First-principles data

Calculations on C6H4BaN2O5 in P-1 with hybrid DFT (HSE06) yield a theoretical least direct gap of 4.45 eV and a theoretical band gap with spin-orbit coupling of 4.45 eV.